{"formula": "amorphous 2:2:1 indium-gallium-zinc oxide", "case": "In atom (neighbours O at 2.11, 2.13, 2.21, 2.22, 2.39 and 2.40 Å; nearest metal Ga at 3.10 Å), quenched, defect-free, sample ID 3", "xc": "LAK ΔSCF on r2SCAN geometries", "remark": "not checked against measurements; a learned potential made the glass", "indium 3d core-level binding energy minus its mean value in the film without defects [eV]": 0.24}
{"formula": "bare CoSi2(111), ending in a Si-Co-Si trilayer", "case": "surface Co atom (bonded to 7 Si, and to Si of the adsorbate; 0.5 Å below the adsorbate-free surface's top heavy atom) beside reacted SiH2(NHtBu)2 (split into C8H21N2Si (on Co and Si) and H (on Co and Si)), coverage 0.91 per nm²", "xc": "r2SCAN ΔSCF on r2SCAN+rVV10 geometries", "remark": "its lab check passed, but had no case like this; other products may be lower", "Co 2p3/2 BE shift from the substrate signal [eV]": 0.19, "ΔBE_initial(Co 2p3/2) vs. substrate peak [eV]": 0.23, "final-state contribution to the Co 2p3/2 core-level shift relative to the substrate peak [eV]": -0.04}
{"formula": "cubic Mo", "sg": "Im-3m", "case": "free-standing 1.78 nm thick (110) film, 8-atomic-layer slab, ordered H adsorption on the top side at a coverage of 7.1 × 10¹⁴ atoms/cm², conduction along [1-1-1] at 300 K", "xc": "PBEsol on rescaled r2SCAN geometries", "remark": "not checked against measurements", "G_ball/W [G₀/nm]": 28.5, "area-normalized ballistic conductance [×10¹⁵ S/m²]": 1.25, "ratio of ballistic conductance per cross-sectional area to that of the bulk": 0.965, "electrical conductivity normalized to the bulk value for the same constant relaxation time": 0.718, "ballistic conductance relative to the clean film along the same crystal direction": 0.902}
{"formula": "gaseous RhH", "case": "name: rhodium monohydride", "xc": "CCSD(T)//ωB97X-D3(BJ)", "remark": "not checked against measurements; spin-contaminated", "E(neutral) − E(anion) with both at the neutral equilibrium geometry [eV]": 0.94, "EA_ad [eV]": 0.95, "anion vertical electron detachment energy (VEDE) [eV]": 0.94}
{"formula": "clean W(110) vs. amorphous SiO2 with 4.1 OH/nm²", "case": "initial uptake of tricarbonyl(trimethylenemethane)ruthenium after the inhibitor (dimethylamino)trimethylsilane (100 Pa; a full layer wherever it stays), precursor supplied at 10 Pa", "xc": "transition-state theory on optB88-vdW//r2SCAN+rVV10 (no better than guessing on published processes)", "remark": "r2SCAN+rVV10 missed its lab check on sticking probabilities; first steps on ideal surfaces, not a film's selectivity; one patch of a glass that a learned potential made; the limits are for a further step that takes 1 s or no time; the reference surface relaxed to a lower form; the slab has a lower form; this approach missed its lab check on selectivity; uptake on SiO2 is rough; uptake on W(110) is rough", "lower limit of log_10[R_uptake(W(110))/R_uptake(SiO2)] at 150 °C": 18.7, "lower limit of log_10[R_uptake(W(110))/R_uptake(SiO2)] at 250 °C": 14.8, "upper estimate of log10 of the uptake rate on W(110) relative to SiO2 at 150 °C": 23.2, "upper estimate of log10 of the uptake rate on W(110) relative to SiO2 at 250 °C": 19.5}
{"formula": "gaseous Co(tmeda)⁻", "case": "triplet, in loosely held pieces, anion of: (tetramethylethylenediamine)cobalt", "xc": "ωB97X-D3(BJ)", "energy of zero-point vibrations [eV]": 6.098}
{"formula": "corundum (Al2O3)", "case": "C interstitial defect (C_i), defect charge +4, conc. 1E20 cm-3, w/o free-carrier scattering, directional avg.", "xc": "r2SCAN + T-matrix and Boltzmann transport", "remark": "this method missed its lab check on dopants that give free carriers; the defect's scattering is probably a little low", "κ_L (300 K, massless defect, IFC perturbation only) [W m⁻¹ K⁻¹]": 29.2}
{"formula": "O vacancy at the 180° domain wall on (100) in polar orthorhombic (Pca2₁) Hf0.5Zr0.5O2", "case": "with the tetragonal pattern reversed and the polar layers in register, cations ordered in planes that alternate along c, charge +1, defect at (0.25, 0.75, 0.25) of the non-polar parent's cell, 3-fold O site, one defect per 51 Å² of wall, wall moving with oxygen crossing the cation plane", "xc": "r2SCAN on r2SCAN+rVV10 geometries", "remark": "not checked against measurements", "total barrier to moving the same area of domain wall with no defect present [eV]": 0.105}
{"formula": "a-HfF4", "case": "reaction Hf(HCOO)4* → Hf vacancy + Hf(HCOO)4(g) at a top Hf atom (originally bonded to 6 F), 1.39 nm² supercell", "xc": "r2SCAN+rVV10", "remark": "not checked against measurements; one site of one small amorphous model", "ΔE_des of the etch product [eV]": 4.14}
{"formula": "amorphous SiO2 with 4.1 OH per nm²", "case": "band of the Si-O stretch of OH bonded to Si (mixed with the motion of the slab's own bonds; 3 modes per cell), 1.5 nm² cell", "xc": "r2SCAN+rVV10", "remark": "not checked against measurements; one small patch, and a learned potential made the glass", "out-of-plane IR intensity per cell [km/mol]": 50}
{"formula": "a free-standing (111) film of 2 cation layers cut from brookite (Pbca) TiO2", "case": "indexed on a 9.2 × 5.4 × 5.1 Å cell, bare", "xc": "r2SCAN+rVV10", "remark": "not checked against measurements", "d_1,2 (cation layers numbered from the higher-E_vac surface) [Å]": 3.409}
{"formula": "gas-phase dissociation CH2FCH2⁻ (in loosely held pieces) → CH2FCH⁻ (as loosely held pieces) + H", "case": "parent molecule: 2-fluoroethyl radical", "xc": "ωB97M-V//ωB97X-D3(BJ)", "remark": "not checked against measurements", "energy of dissociation at 0 K [eV]": 4.42}